formula; system; functional; remark; QCC C_Q for Zn-67 [MHz]; quadrupolar asymmetry parameter ηQ
amorphous InGaZnO4 (cooled at 270 K/ps); "Zn atom (bonded to 3 O; to 4 O without the defect; 2.53 Å from the defect) at an O vacancy (charge 0; the missing O was bonded to 1 In, 1 Ga and 2 Zn; nearest metals Ga at 1.5 Å, In at 1.9 Å, Zn at 2.2 Å, Zn at 2.5 Å and In at 3.5 Å)"; r2SCAN; "such values missed their lab check; a learned potential made the glass"; 50.0; 0.19